Computed values

Crystal & System & Functional & Remark & Bader partial charge on the reacting N atom in the transition-state structure [e] & Bader partial charge on the reacting Ru atom in the transition-state structure [e] \\
\hline
amorphous Si3N4 with 4.3 NH2 and 4.3 NH per nm², carrying the product of Ru(dmbd)(CO)3 → Ru(dmbd)(CO)2* + CO & reaction Ru(dmbd)(CO)2* + H2 → Ru(dmbd)(CO)2(H2) (which leaves the surface), 1.16 nm² cell & r2SCAN+rVV10 & one patch of a glass that a learned potential made; the slab has a lower form & -1.61 & 0.79 \\